{"formula": "HfTa5Mo6", "sg": "Immm, no. 71", "case": "(001)-oriented surface, 13.6 Å film", "xc": "GGA-PBEsol", "work function Φ [eV]": 4.76}
{"formula": "AgSn5Sb4", "sg": "I4/mmm, no. 139", "case": "(100)-oriented surface, 9.0 Å film", "xc": "HSE", "work function Φ [eV]": 4.45}
{"formula": "Zr2Ru3PdSi3", "sg": "Amm2, no. 38", "case": "(110)-oriented surface, 5.3 Å film", "xc": "GGA-PBEsol", "work function Φ [eV]": 4.02}
{"formula": "Nb2WTiO8", "sg": "Cmmm, no. 65", "case": "(010)-oriented surface, 3.4 Å film", "xc": "r²SCAN+rVV10", "work function Φ [eV]": 5.44}
{"formula": "ZrRuIn", "case": "(010) film, about 12 Å thick ({001} on the underlying tetragonal axes), with Cd for the outermost In", "xc": "HSE12s", "work function Φ [eV]": 3.49}
{"formula": "CsCl-type LaTl", "case": "(110)-oriented surface, 13.9 Å film", "xc": "r²SCAN", "work function Φ [eV]": 3.14}
{"formula": "CaBi", "case": "(10-10) film, about 13 Å thick, with Mg for the outermost Ca", "xc": "SG4", "work function Φ [eV]": 4.34}
{"formula": "Au9Sn", "sg": "C2/m, no. 12", "case": "(010)-oriented surface, 8.3 Å film", "xc": "GAM", "work function Φ [eV]": 4.66}